Simulation summary

Formula & Symmetry & Case & Functional & Remark & Result \\
\hline
monoclinic ZrO2 & P21/c & Zn on Zr's site, charge -1, spin 1/2, about C1 symmetry, nucleus: O with 1 Zn at 2.00 Å and 2 Zr at 2.02 to 2.08 Å, 2.72 Å from the atom with the most spin & r2SCAN on HSE06 geometries & this charge is never the stable one; in a test radical the isotropic part was over 25% off the all-electron value & Fermi contact hyperfine coupling a$_{iso}$ of ¹⁷O -11.6 MHz; anisotropic ¹⁷O hyperfine coupling constant b (A∥ = a + 2b) -7.02 MHz \\
normal Al-O bond in the near-interface region of Al$_{2}$O$_{3}$ on Si(001) & - & 1.8 Å into the amorphous Al2O3 from interface 1, the upper (001) face of Si against Al2O3, total charge 0, reaction: Al-O + H2 → Al-H + H-O & RPBE & one path at one site in one model; not checked against measurements & forward reaction barrier 1.47 eV; reverse reaction barrier 0.50 eV; energy change of the reaction (products minus reactants) 0.97 eV \\
GaAs (gallium arsenide) & - & Ga antisite on the As site complexed with a vacancy on the As sublattice, charge +2, spin 1/2, about Cs symmetry, nucleus: Ga with 4 Ga at 2.35 to 2.46 Å, part of the defect and with the most spin & DD-PBE0 on HSE06 geometries & probably depends on the cell's size & spin-up minus spin-down electron count in the atom's Voronoi cell 0.196 electrons \\
Ta_3/NiAl(110) (clean surface) & - & lowest flat-lying form & r2SCAN+rVV10 & - & shortest Ta-Ta bond length in the cluster 2.56 Å; shortest adsorbate–Ni(surface) distance 2.46 Å; cluster net charge from Bader analysis 0.12 e; Hirshfeld-partitioned net spin moment on the supported cluster 1.0 μB; cluster–support adhesion energy, E$_{adh}$ (gas-phase cluster fixed in the adsorbed geometry as reference, positive for binding) 9.98 eV \\
O_i near the SiO$_{2}$/4H-SiC interface, polar (0001) and (000-1) faces & - & 4.6 Å into the 4H-SiC from interface 1, the Si face, (0001), of 4H-SiC against SiO2, bonded to 1 C + 1 Si at charge 0, bonded to 3 Si at charge -2 & hybrid DFT (HSE06) & one site in one model; a charge may be bound only by the small cell & net spin polarization N↑ − N↓ in charge state -1 1 μB; shortest interatomic distance from the O atom to a bonded neighbour, C, charge state -1 1.400 Å; IAO charge of the O atom, charge state -1 -0.69 e; peak single-atom spin from Hirshfeld population analysis, on Si, in the -1 charge state 0.15 μB \\
Al$_{2}$O$_{3}$ film on the GaN(0001) substrate & - & N atom (bonded to 3 N at 1.52 to 1.54 Å; 0.2 Å from the defect's centre; 6.0 Å into the GaN from the interface at the Ga face (0001) of GaN) at a Ga vacancy (charge +3; 6.1 Å into the GaN from the interface at the Ga face (0001) of GaN) in a stack & r2SCAN ΔSCF on HSE06 geometries & atoms' shifts narrowly missed their lab check; one small model of the interface; the glass has partly ordered; atoms move off their sites & N 1s binding energy minus its average over interior sites of the GaN without the defect 4.93 eV \\
Ir(111), with a quarter layer of O in fcc hollows (2×2) & - & Cl atom (bonded to Si) of intact adsorbed SiMe2Cl2, coverage 0.98 per nm² & RPBE ΔSCF on r2SCAN+rVV10 geometries & not checked against measurements; at best metastable, as a reacted form is lower; the hole is probably overscreened in this small cell & core-level Cl 2p3/2 binding-energy shift (relative to Cl bonded to Si in gaseous SiMe2Cl2, after adding the adsorbate-free surface's work function) -0.45 eV \\
Cl-decorated O vacancy near the interface of amorphous HfO$_{2}$ on amorphous InGaZnO$_{4}$ & - & 0.0 Å into the amorphous HfO2 from interface 1 & HISS & one site in one model; includes a wider rearrangement of the stack; not checked against measurements & energy released on binding a free Cl atom, with the defect in charge state +1 both before and after 5.65 eV \\